DFT-r2SCAN gives Au$_3$Sr$_2$Ge (Pmm2) a shortest Au–Ge bond length of 2.55 Å, a shortest Au–Au distance of 2.79 Å and a shortest Sr–Au bond length of 3.25 Å.
DFT-r2SCAN gives VW2Ir9 (P4/mmm) a shortest W–Ir bond length of 2.69 Å, a shortest Ir–Ir distance of 2.72 Å and a shortest V–Ir bond length of 2.72 Å.
DFT-r2SCAN gives Y4Nb2Al3C3 (C2/c) a shortest Nb–C bond length of 2.14 Å, a shortest Y–C bond length of 2.49 Å and a shortest Al–Al distance of 2.61 Å.
DFT-r2SCAN gives Ti3Rh5 (Cmmm) a shortest Ti–Rh bond length of 2.51 Å.
r2SCAN+rVV10 gives Mn$_5$FrTe$_8$ (C2/m) a shortest Mn–Te bond length of 2.73 Å and a shortest Fr–Te bond length of 3.90 Å.
DFT-r2SCAN predicts that WNd$_6$O$_{12}$ (R-3) has a shortest W–O bond length of 1.95 Å and a shortest Nd–O bond length of 2.30 Å.
r2SCAN+rVV10 gives Sn$_2$SiS$_4$ (P2$_1$/m) a shortest Si–S bond length of 2.12 Å and a shortest Sn–S bond length of 2.57 Å.
DFT-r2SCAN gives YGa4Al (Pmma) a shortest Ga–Al bond length of 2.70 Å, a shortest Ga–Ga distance of 2.73 Å and a shortest Y–Ga bond length of 2.96 Å.
DFT-r2SCAN gives Gd2RuB6 (Pbam) a shortest B–B distance of 1.72 Å, a shortest Ru–B bond length of 2.35 Å and a shortest Gd–B bond length of 2.63 Å.
DFT-r2SCAN gives YScMgAg (P4mm) a shortest Sc–Ag bond length of 2.96 Å, a shortest Sc–Mg bond length of 3.10 Å and a shortest Y–Ag bond length of 3.17 Å.
DFT-r2SCAN gives AgCuSb (I4/mmm) a shortest Cu–Ag bond length of 2.71 Å and a shortest Cu–Sb bond length of 2.74 Å.
DFT-r2SCAN gives TiRhLi$_4$O$_6$ (C2) a shortest Ti–O bond length of 1.93 Å, a shortest Rh–O bond length of 1.97 Å and a shortest Li–O bond length of 2.06 Å.
r2SCAN+rVV10 gives Pd$_3$NiTe$_8$ (C2/m) a shortest Ni–Te bond length of 2.60 Å and a shortest Pd–Te bond length of 2.70 Å.
r2SCAN+rVV10 predicts that Li$_2$C$_2$N$_8$·2H$_2$O (P-1) has a shortest O–H bond length of 0.99 Å, a shortest N–N distance of 1.31 Å, a shortest C–N bond length of 1.34 Å and a shortest Li–O bond length of 1.97 Å.
DFT-r2SCAN predicts that SnZnP$_2$O$_7$ (P-1) has a shortest P–O bond length of 1.51 Å, a shortest Zn–O bond length of 1.92 Å and a shortest Sn–O bond length of 2.11 Å.
DFT-r2SCAN gives InZnZr$_3$ (P2$_1$/m) a shortest Zr–Zn bond length of 2.80 Å and a shortest Zn–In bond length of 2.85 Å.